Computed values

We ran MACE-MPA-0 (machine-learned potential) on a Zr_Hf center in tetragonal C2 Hf1 N3 Ti4 [I4mm, #107] (1 of 5 replaced) and found that its substitutional energy is 0.4 eV.

We ran r2SCAN+D3(BJ) on a nanosheet of rhombohedral Pb1 Te2 Zn1 [R3m, #160] (3L) (remark: doubtful) and found that its VBM depth below vacuum is 5.5 eV.